With r2SCAN+U, we obtain for VSiO3 [R-3, No. 148] a ρ_calc of 4.61 g cm⁻³ and a decomposition energy (negative if stable) of 110 meV per atom.
Calculations on rubidium titanium chloride (Rb2TiCl4) [C2/c, No. 15] with r2SCAN+U yield a ρ_calc of 2.86 g cm⁻³ and a decomposition energy (negative if stable) of 8 meV per atom.
Calculations on Li2Mg3Al2Te2Se5 [P-3m1, No. 164] with r²SCAN yield a ρ_calc of 3.98 g cm⁻³, a decomposition energy (negative if stable) of 151 meV per atom and a cohesive energy of the solid of 3.42 eV/atom.
With r2SCAN+rVV10, we obtain for calcium lead bismuth telluride (Ca5Pb6Bi4Te18) [C2/m, No. 12] a ρ_calc of 6.75 g cm⁻³, a decomposition energy (negative if stable) of 66 meV per atom, a cohesive energy of the solid of 3.35 eV/atom and an electronic density of states at the Fermi level N(EF) of 0.43 per eV per atom.
Calculations on W4SiB4 [Immm, No. 71] with r²SCAN yield a ρ_calc of 14.14 g cm⁻³, a decomposition energy (negative if stable) of 125 meV per atom, a cohesive energy of the solid of 7.05 eV/atom and an electronic density of states at the Fermi level N(EF) of 0.26 per eV per atom.
Calculations on alpha-NaFeO2-type SrHfN2 [R-3m, No. 166] with r²SCAN yield a ρ_calc of 8.56 g cm⁻³, a decomposition energy (negative if stable) of 17 meV per atom and a cohesive energy of the solid of 6.03 eV/atom.
With r2SCAN+rVV10, we obtain for silver magnesium indium selenide (AgMgInSe3) [Cm, No. 8] a ρ_calc of 4.94 g cm⁻³, a decomposition energy (negative if stable) of 24 meV per atom and a cohesive energy of the solid of 3.41 eV/atom.
With r²SCAN, we obtain for intermetallic MoPt3 [C2/m, No. 12] a ρ_calc of 18.64 g cm⁻³, a decomposition energy (negative if stable) of 2 meV per atom, a cohesive energy of the solid of 5.99 eV/atom and an electronic density of states at the Fermi level N(EF) of 0.67 per eV per atom.